Simulation summary

| formula | space group | system | method | remark | result |
|---|---|---|---|---|---|
| rhombohedral ordered InP0.4As0.6 | R3m | - | DFT (PBE) | without LO-TO splitting | highest phonon wavenumber at q = 0 (without LO–TO splitting) 306 cm^-1 |
| monoclinic C | C2/m | neutral single vacancy (site 1 of 2), 36-atom cell, from the pure elements | SCC-DFTB+LJ (tight binding) | doubtful: it includes the strain energy of another functional's geometry | formation enthalpy 8.20 eV |
| cubic rhenium silicide (ReSi) | P2_13 | - | DFT (PBE) | - | density of states within about 0.4 eV of the Fermi energy 0.603 states/eV per atom |
| (0 1 0) monoclinic ordered Ga0.75Al0.25As surface | Cm | 8.1 Å film | HSE06@PBE | - | electron affinity χ 3.60 eV |
| MgBe2B2O6 | Pnnm | - | MACE-MPA-0 (machine-learned potential) | doubtful: the cell and its end members may not have kept one structure | E_mix (ref. Mg3B2O6 and Be3B2O6, both Pnnm) 95.60 meV per atom |
| tetragonal scandium gold tin germanide (Sc2Au2SnGe) | P-4m2 | Pb dopant on an Au site, 25% Pb | DFT (r2SCAN) | - | unit-cell parameter a 4.667 Å; lattice parameter c 6.363 Å; average bond length at the dopant site (8 nearest neighbors) 3.021 Å; relative variation of the volume per atom 8.087 % |
| rhombohedral ordered AlP0.5As0.5 | R3m | - | PBE0@PBE | - | theoretical VBM–CBM gap 2.70 eV |
| rhombohedral chromium fluoride (CrF3) | R-3c | - | CHGNet 0.3.0 (machine-learned potential) | - | volume per atom 12.6 Å³ per atom |